Simulation summary

compound	symmetry	system	method	remark	result
LaHBr2	P6_3/mmc	300 K	r2SCAN+rVV10	-	median speed (heat carriers along the worst direction) 1.2 km/s; median lifetime (heat carriers along the worst direction) 41 ps
Nb3Si(PO4)6	R3	-	r²SCAN	has imaginary modes; without LO-TO splitting	highest zone-center phonon 1312 cm⁻¹
CuCd2InS4	I-42m	-	HSE06 with spin–orbit coupling	-	undoped Seebeck coefficient (a, 900 K) -569 μV/K; undoped Seebeck coefficient (c, 900 K) -572 μV/K
Zn2SnGeP4	I-4	electrons	HSE06 with spin–orbit coupling	-	Seebeck coefficient at 300 K (doping 1e+18 per cm³) -427 μV/K; Seebeck coefficient at 300 K (doping 1e+19 per cm³) -247 μV/K; Seebeck coefficient at 300 K (doping 1e+20 per cm³) -131 μV/K; Seebeck coefficient at 300 K (doping 1e+21 per cm³) -62 μV/K
Rh3Te2	Cmcm	-	r²SCAN	-	rms displacement at 298 K (Rh, a) 0.099 Å; rms displacement at 298 K (Rh, b) 0.078 Å; rms displacement at 298 K (Rh, c) 0.074 Å; rms displacement at 298 K (Te, a) 0.075 Å; rms displacement at 298 K (Te, b) 0.076 Å; rms displacement at 298 K (Te, c) 0.075 Å
Y2B3C2	Cmmm	-	r²SCAN	-	highest phonon frequency 1588 cm-1; mean phonon frequency 480 cm-1; Debye temperature of the mean phonon frequency 921 K; widest phonon gap 298 cm-1; zero point energy 89.2 meV/atom; isochoric specific heat at 298 K 0.507 J/(g K)
lutetium carbodiimide	R32	-	r²SCAN	-	electronic permittivity 3.65; ionic permittivity 4.90; refractive index 1.91; birefringence 0.588; reflectance below the gap 0.098; electronic polarisability 18.7 Å³ per formula unit
LiAlGe	F-43m	-	r²SCAN	-	mean on site force constant (Li) 46 N/m; mean on site force constant (Al) 119 N/m; mean on site force constant (Ge) 143 N/m